First-principles data

Rb2PdI5 (space group Cmmm) / r²SCAN+rVV10 / D_calc 4.55 g/cm^3 / energy above the lowest-energy combination of other phases 22 meV atom⁻¹ / E_coh 2.62 eV atom⁻¹ / total density of states (TDOS) at E_F 0.16 per eV per atom
TlCl2 (space group I41/a) / r²SCAN+rVV10 / D_calc 4.99 g/cm^3 / energy above the lowest-energy combination of other phases 10 meV atom⁻¹ / E_coh 2.70 eV atom⁻¹; vs experiment: density 4.64 g/cm³ (scheelite type)
CaCu2 (space group Imma) / PBE / D_calc 4.92 g/cm^3 / energy above the lowest-energy combination of other phases 12 meV atom⁻¹ / E_coh 3.12 eV atom⁻¹ / total density of states (TDOS) at E_F 0.38 per eV per atom
AuCsI4 (space group P21/c, no. 14) / r²SCAN+rVV10 / D_calc 5.43 g/cm^3 / energy above the lowest-energy combination of other phases 17 meV atom⁻¹ / E_coh 2.40 eV atom⁻¹
delafossite silver chromite / r2SCAN / D_calc 6.70 g/cm^3 / energy above the lowest-energy combination of other phases -30 meV atom⁻¹ / E_coh 4.68 eV atom⁻¹; vs experiment: density 6850 kg/m³
La2(CN2)3 (space group C2/m) / r²SCAN+rVV10 / D_calc 4.06 g/cm^3 / energy above the lowest-energy combination of other phases -321 meV atom⁻¹ / E_coh 6.44 eV atom⁻¹
C4NiOsY2 (space group Pmm2, no. 25) / r2SCAN / D_calc 7.73 g/cm^3 / energy above the lowest-energy combination of other phases 88 meV atom⁻¹ / E_coh 6.73 eV atom⁻¹ / total density of states (TDOS) at E_F 0.32 per eV per atom
CuSeTeY (space group P3m1, no. 156) / r2SCAN / D_calc 5.77 g/cm^3 / energy above the lowest-energy combination of other phases 44 meV atom⁻¹ / E_coh 4.46 eV atom⁻¹
BIO (space group Pmn21, no. 31) / PBE / D_calc 2.48 g/cm^3 / energy above the lowest-energy combination of other phases 14 meV atom⁻¹ / E_coh 4.89 eV atom⁻¹
Fe2La2N5 (space group P4/mmm, no. 123) / r2SCAN / D_calc 6.85 g/cm^3 / E_coh 5.18 eV atom⁻¹ / total density of states (TDOS) at E_F 0.43 per eV per atom
BiRbS2 (space group R-3m, no. 166) / r2SCAN / D_calc 5.16 g/cm^3 / energy above the lowest-energy combination of other phases -60 meV atom⁻¹
KNbO2 (space group P63/mmc, no. 194) / r²SCAN+rVV10 / D_calc 5.45 g/cm^3 / energy above the lowest-energy combination of other phases -7 meV atom⁻¹ / E_coh 5.74 eV atom⁻¹
Mn(OH)2 (space group P212121) / r²SCAN+rVV10 / D_calc 2.69 g/cm^3 / energy above the lowest-energy combination of other phases 40 meV atom⁻¹ / E_coh 4.15 eV atom⁻¹; vs experiment: Mn(OH)2 (trigonal, P-3m1): density 3258 kg/m³ (286 K)
Ga2Ge4Mn6Nb (space group P6/mmm, no. 191) / r2SCAN / D_calc 7.71 g/cm^3 / E_coh 3.80 eV atom⁻¹ / total density of states (TDOS) at E_F 0.45 per eV per atom
LiCrMoO4 (space group C2/c) / r²SCAN+U / D_calc 4.73 g/cm^3 / energy above the lowest-energy combination of other phases 60 meV atom⁻¹
OsTe2 (space group Pa-3) / r²SCAN+rVV10 / D_calc 11.19 g/cm^3 / energy above the lowest-energy combination of other phases -150 meV atom⁻¹ / E_coh 4.68 eV atom⁻¹ / total density of states (TDOS) at E_F 0.02 per eV per atom
cubic cesium sodium iron chloride / r²SCAN+rVV10 / D_calc 3.43 g/cm^3 / energy above the lowest-energy combination of other phases -8 meV atom⁻¹ / E_coh 3.47 eV atom⁻¹
BBeLiN2 (space group Cccm, no. 66) / r2SCAN / D_calc 1.86 g/cm^3 / energy above the lowest-energy combination of other phases 78 meV atom⁻¹ / E_coh 5.31 eV atom⁻¹
CsRbSe (space group F-43m) / r²SCAN+rVV10 / D_calc 3.60 g/cm^3 / energy above the lowest-energy combination of other phases 23 meV atom⁻¹ / E_coh 2.71 eV atom⁻¹
Cs4Mn3O15V4 (space group C2/m, no. 12) / r²SCAN+U / D_calc 3.86 g/cm^3 / energy above the lowest-energy combination of other phases 36 meV atom⁻¹
N2Nb2Sb (space group I4/mmm, no. 139) / r²SCAN+rVV10 / D_calc 7.73 g/cm^3 / energy above the lowest-energy combination of other phases 379 meV atom⁻¹ / E_coh 5.94 eV atom⁻¹ / total density of states (TDOS) at E_F 0.37 per eV per atom
CrO10V5 (space group P-1, no. 2) / r²SCAN+U / D_calc 4.74 g/cm^3
CuHfSn (space group P63/mmc, no. 194) / r2SCAN / D_calc 11.01 g/cm^3 / energy above the lowest-energy combination of other phases 14 meV atom⁻¹ / E_coh 4.78 eV atom⁻¹ / total density of states (TDOS) at E_F 0.34 per eV per atom
Mg5As2O10 (space group P-1) / PBE / D_calc 3.81 g/cm^3 / energy above the lowest-energy combination of other phases 78 meV atom⁻¹ / E_coh 4.73 eV atom⁻¹
Cs3InSn4 (space group Pmn21, no. 31) / r2SCAN / D_calc 4.17 g/cm^3 / E_coh 2.50 eV atom⁻¹
GdPt5 (space group P6/mmm, no. 191) / PBE / D_calc 16.90 g/cm^3 / energy above the lowest-energy combination of other phases -55 meV atom⁻¹ / E_coh 5.92 eV atom⁻¹ / total density of states (TDOS) at E_F 0.73 per eV per atom
INPa (space group R-3m, no. 166) / vdW-DF-cx / D_calc 8.62 g/cm^3 / energy above the lowest-energy combination of other phases -145 meV atom⁻¹
potassium bromate (KBrO3) (space group R3m, no. 160) / r²SCAN+rVV10 / D_calc 3.42 g/cm^3 / energy above the lowest-energy combination of other phases 112 meV atom⁻¹ / E_coh 2.91 eV atom⁻¹; vs experiment: density 3270 kg/m³ (291 K)
Ti3Mo2As4 (space group Cm) / r2SCAN / D_calc 6.58 g/cm^3 / energy above the lowest-energy combination of other phases 41 meV atom⁻¹ / E_coh 4.83 eV atom⁻¹ / total density of states (TDOS) at E_F 0.25 per eV per atom
Ca5P4Sr (space group P2/m, no. 10) / LAK / D_calc 2.45 g/cm^3 / energy above the lowest-energy combination of other phases 15 meV atom⁻¹
HfLi2N2 (space group R-3m, no. 166) / r2SCAN / D_calc 7.14 g/cm^3 / E_coh 4.81 eV atom⁻¹
AcCoO3 (space group R-3c, no. 167) / r²SCAN+U / D_calc 9.17 g/cm^3 / total density of states (TDOS) at E_F 0.113 per eV per atom